Formula; Functional; Remark; Result
(11-25)[1-100] symmetric tilt grain boundary of hcp Zr; LAK + Landauer transport; "the same calculation in r2SCAN missed its lab check; may depend on the cell's size; the boundary changed form in its last relaxation"; "specific resistance 4.00 fΩ m²; mean electron reflection probability 68.4 %; Landauer conductance per area 0.1709 ×10¹⁵ S/m²"
Σ3 (55-1)/(117)[1-10] asymmetric tilt GB in IrAl with the CsCl structure; PBEsol + Landauer transport; "the same calculation in r2SCAN missed its lab check on pure metals' clean boundaries; a lower structure may exist; may not be converged"; "specific resistance 8.54 fΩ m²; mean electron reflection probability (incident from the (55-1) grain) 73.2 %; mean electron reflection probability (incident from the (117) grain) 74.6 %; Landauer conductance per area 0.08649 ×10¹⁵ S/m²"